First-principles data

gaseous SeMe(NiPr2), name: (diisopropylamido)(methyl)selenium / ωB97X-D3(BJ) / Se Hirshfeld charge: 0.08 e / Hirshfeld charge of the methyl ligand: 0.00 e / ligand charge (Hirshfeld), diisopropylamido: -0.08 e
gaseous SeH(hmds)⁺, doublet, cation of: (bis(trimethylsilyl)amido)hydridoselenium / ωB97X-D3(BJ) / Se Hirshfeld charge: 0.40 e / Hirshfeld charge on the terminal H atom bonded to the central Se: 0.09 e / Hirshfeld charge on the bis(trimethylsilyl)amido ligand: 0.51 e / Hirshfeld spin population on the Se atom: 0.48 / spin population (Hirshfeld) of the terminal hydrogen attached to the central selenium: 0.01 / Hirshfeld spin population on the bis(trimethylsilyl)amido ligand: 0.51